First-principles data

crystal & system & theory & remark & core-level C 1s binding-energy shift (relative to C bonded to 3 H and C in gaseous Hf(MeCp)2Me(OMe)) [eV] \\
\hline
SiO$_2$ (amorphous, 4.1 surface OH per nm²) & C atom (in C12H14Hf; bonded to 3 H and C; one of 2 alike) of the adsorbed product of the step O-H* + O-Hf(MeCp)2(OMe)* → (O)2Hf(MeCp)2* + MeOH (earlier: Hf(MeCp)2Me(OMe) binds at O-H and loses Me as CH4), coverage 0.69 per nm² & HSE06 ΔSCF on r2SCAN+rVV10 geometries & not checked against measurements; one small patch, and a learned potential made the glass; the surface is metastable, as it has a lower form; the product may have lower forms & 0.24 \\